Calculated properties

Crystal  Space group  System  Method  Remark  Result
zinc blende indium(III) phosphide  F-43m  defect pair of cadmium substituting for indium and a vacant phosphorus site (Cd(In)–Vac(P)), charge +2, atom: In with 3 P at 2.49 to 2.50 Å, 3.1 Å from the defect  r2SCAN ΔSCF  such values missed their lab check, which had only other elements; one k-point can split like atoms by about 0.3 eV  In 3d XPS chemical shift relative to the defect-free host 1.04 eV; In 3d initial-state CLS vs. defect-free bulk 1.09 eV; core-hole screening component of the indium 3d XPS chemical shift vs. the defect-free crystal -0.05 eV
InGaZnO4 in a low-density amorphous state at 5.53 g/cm³  -  In atom (neighbours O at 2.08, 2.13, 2.13, 2.22 and 2.39 Å; nearest metal Zn at 3.13 Å; 2.81 Å from the defect) at an O vacancy with one H 3.2 Å away (charge 0; as H on metal; the missing O was bonded to 3 In and 1 Ga; the metals nearest to the vacant site are In at 1.9 Å, Zn at 2.1 Å, In at 2.3 Å, Ga at 3.0 Å and Ga at 3.5 Å)  LAK on r2SCAN geometries  not checked against measurements; a learned potential made the glass; the isotropic part lacks core polarization; this form is never the stable one in HSE06  ¹¹⁵In isotropic hyperfine coupling constant 271 MHz; ¹¹⁵In A-tensor principal value (smallest by absolute value) 265 MHz; intermediate-magnitude principal value of the ¹¹⁵In hyperfine tensor 265 MHz; largest-magnitude eigenvalue of the In-115 hyperfine matrix 284 MHz
P-4m2 InAlP2 with 6.8×10²⁰ Mg atoms/cm³ occupying 6.25% of the Al positions  -  ordered alloy, periodic array of neutral dopants, at the undoped r2SCAN lattice, no spin-orbit coupling  LAK on r2SCAN geometries  not checked against measurements  E_V − E_F (undoped host with the same number of holes in jellium) 0.199 eV
gaseous CH3Br  -  name: bromomethane  binary-encounter-Bethe (BEB) theory on G0W0 levels//ωB97X-D3(BJ)  not checked against measurements  Maxwell-averaged electron ionisation rate coefficient ⟨σv⟩ at T_e = 2 eV 2.2e-16 m³/s; Maxwell-averaged electron ionisation rate coefficient ⟨σv⟩ at T_e = 3 eV 1.8e-15 m³/s; Maxwell-averaged electron ionisation rate coefficient ⟨σv⟩ at T_e = 5 eV 1.2e-14 m³/s; Maxwell-averaged electron ionisation rate coefficient ⟨σv⟩ at T_e = 10 eV 5.7e-14 m³/s
CH3CH(CH3)OH(ads) → CH3CH(CH3)O(ads) + H(ads) on Ru(0001) at a PhEt precoverage of 1.3 nm⁻²  -  1.59 nm² cell, PhEt: ethylbenzene  RPBE//rev-vdW-DF2  any barrier to entering the layer is left out  energy of the activated complex relative to the reactant in the gas phase 0.90 eV
amorphous phase of In-Ga-Zn-O with 5:1:3 cation stoichiometry  -  In atom (bonded to 5 O; 2.70 Å from the defect) at an O vacancy holding two H (charge +2; as one H on metal and a hydroxyl; the missing O was bonded to 2 In and 2 Zn; nearest metals In at 1.9 Å, Zn at 2.1 Å, Zn at 2.2 Å, In at 2.6 Å and Zn at 3.7 Å)  HSE06 on r2SCAN geometries  such values missed their lab check, which had only other elements; a learned potential made the glass  ¹¹⁵In quadrupolar coupling constant C_Q 266 MHz
NbSi2 (niobium disilicide)  P6_222  dissolved Hf, rich limits set by the pure elements or spontaneous vacancies, ignoring other compounds  PBEsol on r2SCAN geometries  the same calculation in r2SCAN missed its lab check; this route is in doubt  equilibrium activation energy for diffusion by the Nb vacancy mechanism, relative to its most stable site (Nb-rich limit) 8.67 eV; Q (V_Nb mechanism, equilibrium, Si-rich, from the most stable site) 6.70 eV
Li/P co-doped zinc-blende AlN (4.17% Li and 4.17% P, as fractions of cation sites)  -  stress-free, one quasi-random Al44Li2P2N48 cell  HSE06 on r2SCAN+rVV10 geometries  not checked against measurements  VBM relative to wurtzite, aligned at the anions 1.28 eV; conduction band minimum relative to that of the wurtzite phase, anion-aligned -1.13 eV
the product complex of the gas-phase silylation HfF4 + SiHCl3 → Hf(SiCl3)F3 + HF  -  singlet  PBE0-D3(BJ)//ωB97X-D3(BJ)  not checked against measurements  enthalpy at 298 K with respect to the infinitely separated reactants 139.1 kJ/mol
amorphous phase of In-Ga-Zn-O with 10:1:1 cation stoichiometry  -  O atom (bonded to 2 In and 1 Ga; 3.20 Å from the defect) at an O vacancy with one H 3.1 Å away (charge -1; as H on metal; the missing O was bonded to 4 In; the metals nearest to the vacant site are In at 1.7 Å, In at 1.9 Å, In at 2.2 Å, In at 3.1 Å and In at 3.7 Å)  DFT (r2SCAN)  such values missed their lab check; a learned potential made the glass; it may ionize in a larger cell; metals trap two of the electrons, and in HSE06 such forms are almost never as stable as charge +1  ¹⁷O C_Q 3.29 MHz; asymmetry parameter η of the electric field gradient tensor 0.68
Cl adatom on Si-terminated PtSi(011) (b < a < c setting) with 3.8 CH2CHCH2 nm⁻² preadsorbed  -  1.58 nm² cell  RPBE//rev-vdW-DF2  the same calculation in rev-vdW-DF2 missed its lab check on clean surfaces  E_ads (negative if bound) -3.27 eV; change in E_ads with respect to the pristine surface (positive = less strongly bound) 0.21 eV
near-interface interstitial H atom in the pseudomorphic Al0.5Ga0.5N-on-GaN(0001) stack  -  2.6 Å into the Al0.5Ga0.5N from interface 2, the N face, (000-1), of GaN against Al0.5Ga0.5N, bonded to 1 Ga + 1 N at charge +1, bonded to 1 Al + 2 Ga at charge -1  TASK  one site in one model; a metastable level in HSE06; the same calculation in HSE06 missed its lab check  defect transition level (0/-1) above E_V of GaN 1.25 eV
gas-phase dissociation P(NH2)(NHtBu)2 → P(NH2)(NHtBu) + NHtBu  -  -  PBE0-D3(BJ)//ωB97X-D3(BJ)  not checked against measurements  BDE at 0 K 3.09 eV
(0001) face of beta-Si3N4 carrying 6.0 NH2 sites and 6.0 NH sites per nm²  -  band of the antisymmetric N-H stretch of weakly hydrogen-bonded NH2 bonded to Si (3 modes per cell) at the reacting site before the step N-H* + Si(nPr)(OMe)3 → N-Si(nPr)(OMe)2* + MeOH, 1.5 nm² cell  r2SCAN+rVV10  such values missed their lab check in r2SCAN+rVV10  intensity-weighted ⟨ν̃_harm⟩ 3600 cm^-1; ω_harm (D in place of H) 2654 cm^-1
clean InSb(110)  -  reaction Al(CH3)3(g) → Al(CH3)2* + CH3* (dissociative adsorption; Al(CH3)2 goes to the Sb atom and CH3 to the In atom) at two bonded surface atoms (bare In and bare Sb), 1.80 nm² cell  ωB97M-V//r2SCAN+rVV10  r2SCAN+rVV10 missed its lab check on barriers  activation barrier from the adsorbed state 0.33 eV; E_TS relative to separated reactants -0.48 eV; reverse activation energy 0.41 eV; energetic span of the reaction path (largest rise from any state to a later one) 0.33 eV
bare Ge(100), with buckled dimers (p(2×2))  -  F atom (in F2S; bonded to S; one of 2 alike) of reacted SF4 (split into F2S (on Ge) and 2 × F (on Ge)), coverage 0.78 per nm²  PBEsol ΔSCF on r2SCAN+rVV10 geometries  its lab check passed, but had no case like this; other products may be lower; less sure, as electrons probably drifted into a level that the hole pulls down  E_B(F 1s) (adsorbate-free surface E_vac = 0, calibrated to one experimental line) 690.77 eV
individual Pb atom on the (100) surface of Cu  -  -  transition-state theory on PBEsol with r2SCAN+rVV10's prefactor  the same calculation in r2SCAN+rVV10 missed its lab check on barriers  adatom hop rate per path along the easy diffusion direction at 25 °C 790000 s⁻¹; adatom hop rate per path along the easy diffusion direction at 100 °C 1.4e+07 s⁻¹; adatom hop rate per path along the easy diffusion direction at 250 °C 3.9e+08 s⁻¹; adatom hop rate per path along the easy diffusion direction at 400 °C 2.4e+09 s⁻¹
HfHI3 + BH3 → HfH2I2 + BH2I (gas-phase ligand exchange)  -  -  PBE0-D3(BJ)//ωB97X-D3(BJ)  not checked against measurements  heat of reaction ΔH at 298 K 122.4 kJ/mol
Be-substituted 4H-SiC (P63mc, 6.25% of C atoms replaced, dopant density 3.0×10²¹ cm⁻³)  -  periodic array of neutral dopants, site beside 4 Si (quasi-cubic), at the undoped r2SCAN lattice, site symmetry 3m, no spin-orbit coupling  DFT (r2SCAN)  not checked against measurements; another form is close in energy, and other methods may prefer it; the valence band edge is ill-defined  theoretical mean position of the lowest impurity band in the minority spin channel within the gap above E_VBM 0.18 eV; theoretical lower band edge of the lowest impurity band in the minority-spin channel inside the gap, above the valence-band top -0.65 eV; theoretical E_top − E_VBM of the lowest minority-spin in-gap impurity band 0.90 eV; occupancy f of the lowest minority-spin impurity band (IB) in the gap 100 %; Be contribution to the lowest impurity band within the band gap, minority-spin channel 25 %; projection of the lowest minority-spin in-gap impurity band onto the atoms adjacent to Be 34 %
the reaction Al(N(CH3)2)2I* → Al(N(CH3)2)2* + I* on Al-terminated D023-ZrAl3(110)  -  -  harmonic transition-state theory on RPBE//rev-vdW-DF2  -  lg(k_fwd/s⁻¹) at 200 °C 9.7; lg(k_fwd/s⁻¹) at 300 °C 10.2; lg(k_fwd/s⁻¹) at 400 °C 10.6; log10(k_rev/s⁻¹) at 300 °C, per site at unit coverages 6.2; log10 of the reaction probability per gas-surface collision at 300 °C 0.0
amorphous phase of In-Ga-Zn-O with 1:3:6 cation stoichiometry  -  Ga atom (neighbours O at 1.82, 1.85 and 1.90 Å; H at 1.64 Å; nearest metal Ga at 3.03 Å; 1.64 Å from the defect) at an O vacancy holding one H (charge -1; as H on metal; the missing O was bonded to 1 Ga and 2 Zn; nearest metals Ga at 1.8 Å, Zn at 1.9 Å, Zn at 2.5 Å, Ga at 2.9 Å and Zn at 3.4 Å)  DFT (r2SCAN)  not checked against measurements; a learned potential made the glass; it may ionize in a larger cell; metals trap two of the electrons, and in HSE06 such forms are almost never as stable as charge +1; without the cell's charged background, about 0.2 eV higher per unit of positive charge; with the core hole its sign may differ  initial-state ΔBE(Ga 1s) vs. the Ga mean in the defect-free film -0.01 eV; Ga 1s BE shift (initial state only, same atom, defective minus pristine) 0.59 eV
OH⁻-mediated Al–O bond cleavage in the Al(OH)2(H2O)-OSi(OH)3 cluster model of aluminum silicate in aqueous solution  -  3 further explicit waters, etchant at 1 mol/L, hydrolysis  DLPNO-CCSD(T)/CBS//B3LYP-D4 plus ωB97M-V/SMD solvation  this method missed its lab check; the change with temperature is unreliable; the metal has fewer neighbors than in many solids, so may react far more easily than its film; the metal may hold too few waters; ωB97M-V's barriers on metals are below measured ones; forms with a further bridge, which can be much lower, were left out  common logarithm of the transition-state theory (TST) rate per bond per second in 1 molar etchant at 80 °C 4.8
Si(111) with a monolayer of H (one on each outermost Si atom)  -  etch step (*Si)3Si(OCH3) + HF(g) → (*Si)2SiF(OCH3) + *SiH (HF breaking the Si-Si back bond), 1.15 nm² cell  HSE06-D3(BJ)//r2SCAN+rVV10 with a CCSD(T) cluster correction  r2SCAN+rVV10 missed its lab check on barriers  energy barrier from the adsorbed reactants to the transition state 2.29 eV; TS energy relative to isolated reactants 1.92 eV; reverse activation energy 2.37 eV
In on Hf's site near the interface of amorphous HfO2 on amorphous In3GaZn2O8  -  0.7 Å into the amorphous HfO2 from interface 2, at a site bonded to 8 O  hybrid DFT (HSE06)  one site in one model  net spin magnetic moment in charge state -1 0.00 μ_B; d(In–O), shortest bond of the In atom, q = -1 2.114 Å; IAO charge of the In atom, charge state -1 1.15 e